K3BiTe3 (space group P213) by r2SCAN+rVV10 => bulk modulus 13 GPa
BiAsTeSe2 (space group R3m) by r2SCAN+rVV10 => density 6.81 g/cm³, energy above competing phases 10 meV/atom, cohesive energy 2.94 eV/atom